Within DD-r²SCANH, Pb3Zn2SeSTe3 [Cm] is found to have a theoretical band-gap energy of 1.08 eV. CrB-type nickel monoboride was studied in HSEsol, where its theoretical band-gap energy equals 0.00 eV. As measured, NiB (Cmcm) has a band gap of 0 eV (metallic, no gap).